Simulation summary

r²SCAN+rVV10 run on K4BeBi2 (R-3m) finished: electron DOS effective mass = 0.23 m_0, effective density of states in the conduction band at 300 K = 2.7e+18 cm⁻³, energy difference between the first and second conduction bands = 1.78 eV, m_h = 3.9 m_0, effective hole mass for density of states calculations = 12 m_0, N_V (300 K) = 1e+21 cm⁻³
r2SCAN meta-GGA run on Rb3HfF7 (Cm, monoclinic) finished: electron DOS effective mass = 0.61 m_0, effective density of states in the conduction band at 300 K = 1.2e+19 cm⁻³, energy difference between the first and second conduction bands = 1.20 eV, m_h = 33 m_0, effective hole mass for density of states calculations = 27 m_0, N_V (300 K) = 3.5e+21 cm⁻³
r²SCAN+rVV10 run on Rb2HoPuTe4 (P2/m, monoclinic) finished: electron DOS effective mass = 10 m_0, effective density of states in the conduction band at 300 K = 8.4e+20 cm⁻³, separation between the lowest conduction band and the next one of the same spin = 0.00 eV, m_h = 1.2 m_0, effective hole mass for density of states calculations = 1.3 m_0, N_V (300 K) = 3.5e+19 cm⁻³
r2SCAN meta-GGA run on double perovskite Sr2InOsO6 finished: electron DOS effective mass = 2.6 m_0, effective density of states in the conduction band at 300 K = 1e+20 cm⁻³, separation between the lowest conduction band and the next one of the same spin = 0.01 eV, m_h = 2.5 m_0, effective hole mass for density of states calculations = 2.6 m_0, N_V (300 K) = 1.1e+20 cm⁻³
r²SCAN+rVV10 run on C12H16Cl2N2O (P-1, triclinic) finished: electron DOS effective mass = 5.8 m_0, effective density of states in the conduction band at 300 K = 3.5e+20 cm⁻³, energy difference between the first and second conduction bands = 0.16 eV, m_h = 19 m_0, effective hole mass for density of states calculations = 9.7 m_0, N_V (300 K) = 7.5e+20 cm⁻³
r²SCAN+rVV10 run on KAmSiS4 (P21, monoclinic) finished: electron DOS effective mass = 6.7 m_0, effective density of states in the conduction band at 300 K = 4.4e+20 cm⁻³, separation between the lowest conduction band and the next one of the same spin = 0.00 eV, energy distance to the bottom of the conduction band of opposite spin = 2.63 eV, m_h = 3.9 m_0, effective hole mass for density of states calculations = 4.5 m_0
r2SCAN meta-GGA run on Li3PbF7 (Cm) finished: electron DOS effective mass = 1.0 m_0, effective density of states in the conduction band at 300 K = 2.5e+19 cm⁻³, m_h = 4.1 m_0, effective hole mass for density of states calculations = 6.4 m_0, N_V (300 K) = 4e+20 cm⁻³, valence-band separation E_v1 − E_v2 = 0.27 eV
r2SCAN meta-GGA run on Tl3BiF6 (C2/m, monoclinic) finished: electron DOS effective mass = 1.3 m_0, effective density of states in the conduction band at 300 K = 3.6e+19 cm⁻³, energy difference between the first and second conduction bands = 0.46 eV, m_h = 0.77 m_0, effective hole mass for density of states calculations = 0.76 m_0, N_V (300 K) = 1.7e+19 cm⁻³
r²SCAN+rVV10 run on KAgCeBr6 (P-31c) finished: electron DOS effective mass = 38 m_0, effective density of states in the conduction band at 300 K = 5.9e+21 cm⁻³, energy difference between the first and second conduction bands = 0.00 eV, m_h = 17 m_0, effective hole mass for density of states calculations = 17 m_0, N_V (300 K) = 1.7e+21 cm⁻³
r2SCAN meta-GGA run on calcium orthogermanate (P21/c, monoclinic) finished: electron DOS effective mass = 0.45 m_0, effective density of states in the conduction band at 300 K = 7.6e+18 cm⁻³, energy difference between the first and second conduction bands = 1.33 eV, m_h = 5.5 m_0, effective hole mass for density of states calculations = 9.7 m_0, N_V (300 K) = 7.6e+20 cm⁻³
r²SCAN+rVV10 run on Tl2NdBiS4 (P2/m, monoclinic) finished: electron DOS effective mass = 0.36 m_0, effective density of states in the conduction band at 300 K = 5.5e+18 cm⁻³, energy difference between the first and second conduction bands = 0.35 eV, m_h = 0.43 m_0, effective hole mass for density of states calculations = 0.42 m_0, N_V (300 K) = 6.9e+18 cm⁻³
r²SCAN+rVV10 run on K2FeSe2 (Ibam, orthorhombic) finished: electron DOS effective mass = 4.2 m_0, effective density of states in the conduction band at 300 K = 2.2e+20 cm⁻³, separation between the lowest conduction band and the next one of the same spin = 0.04 eV, m_h = 21 m_0, effective hole mass for density of states calculations = 16 m_0, N_V (300 K) = 1.6e+21 cm⁻³